Computed values

* oxygen vacancy with 2 incorporated hydrogen atoms near the interface of amorphous Al<sub>2</sub>O<sub>3</sub> on amorphous InGa<sub>3</sub>Zn<sub>2</sub>O<sub>8</sub>, 0.3 angstroms inside the InGa<sub>3</sub>Zn<sub>2</sub>O<sub>8</sub> (amorphous) from interface 1: hybrid DFT (HSE06) (remark: one site in one model; a metastable level; this method missed its lab check) thermodynamic transition level ε(+1/0) relative to the valence band maximum of amorphous InGa<sub>3</sub>Zn<sub>2</sub>O<sub>8</sub> 1.40 eV
* an O vacancy near the interface of amorphous HfO2 on amorphous InGa3Zn2O8, 6.3 Å into the amorphous InGa3Zn2O8 from interface 1: HISS (remark: one site in one model; a metastable level in HSE06; the same calculation in HSE06 missed its lab check) thermodynamic transition level ε(+1/0) relative to the valence band maximum of amorphous InGa<sub>3</sub>Zn<sub>2</sub>O<sub>8</sub> 1.70 eV